Computed values

Dy6NiCl10 (P-1, #2) | r2SCAN+rVV10 (remark: 4f levels left out) | ΔE_hull 0.0 meV atom⁻¹ | ρ 5.14 g/cc
Sn2SeS (P21/m) | r2SCAN+rVV10 | me*[010] 0.22 mₑ | electron effective mass at 4° from the a axis 0.23 mₑ | effective electron mass at 4° to the ab-plane normal 0.59 mₑ